[GGA-PBE] Lu2Hf2BS3 (P-3m1): net magnetic moment = 0.00 μB/atom
[HSEsol] BrRa2Sb (Fm-3m): formation energy = -1.57 eV/atom
[r2SCAN+rVV10] Li2AgP (P63/mmc): net magnetic moment = 0.00 μB/atom
[r²SCAN] CrFFr3O4 (I4/mcm): density = 6.34 g/cm³, energy above competing phases = -6 meV/atom
[GGA-PBE] NiB2O4 (C2/c): net magnetic moment = 0.00 μB/atom
[r²SCAN] SrAcVTcO6 (C2/m): density = 7.46 g/cm³, cohesive energy = 6.19 eV/atom
[vdW-DF-cx] MgO3Pt (R-3): net magnetic moment = 0.00 μB/atom
[r²SCAN] Fe2GeO5 (P-1): largest atomic moment = 3.89 μB, magnetisation = 0.00 T, lead of parallel spins over the best other order = -80 meV per magnetic atom